Calculated properties

Rh$_2$MgP$_2$ [P3$_2$21, no. 154] was studied in r2SCAN, where its net magnetic moment μ equals 0.0 Bohr magnetons per atom.
Within r2SCAN, Al$_3$Co$_2$La [Cmcm, no. 63] is found to have an enthalpy of formation of -0.5 eV per atom.
quaternary Heusler CoFeMnSi was studied in r2SCAN+rVV10, where its volume equals 11 A^3/atom.
Within r2SCAN+U+rVV10, CrBaCl$_4$ [I4/mcm, no. 140] is found to have a maximum local magnetic moment of 3.43 Bohr magnetons, a μ$_{0M}$ of 0.00 T and an energy gain of the FM state over the most stable alternative spin configuration of -6 meV per magnetic atom.